low-density amorphous InGaZnO₄ (4.75 g/cm³), Zn atom (bonded to 3 O and 1 H; to 4 O without the defect; 1.94 Å from the defect) at an O vacancy holding one H (charge +1; as H on metal; the missing O was bonded to 1 Ga and 2 Zn; nearest metals Ga at 1.8 Å, Zn at 2.1 Å, Zn at 2.8 Å, In at 3.1 Å and Ga at 3.7 Å) | HSE06 on r2SCAN geometries (remark: such values missed their lab check; a learned potential made the glass) | ⁶⁷Zn NMR quadrupolar coupling parameter C_Q 33.7 MHz